DFT results

compound; case; method; net spin on all the In atoms [electrons]; net spin on all the O atoms [electrons]; net spin on all the Zn atoms [electrons]; net spin on all the Zr atoms [electrons]
bixbyite In2O3; zirconium atom occupying an indium lattice site neighboring a zinc atom occupying an indium lattice site (Zr(In)–Zn(In)), q = +1, S = 1/2, 6-fold and 6-fold coordinated In sites with mean O–In distances of 2.19 and 2.19 Å, approximate C1 symmetry; PBEsol on HSE06 geometries; -0.02; 1.00; 0.01; 0.00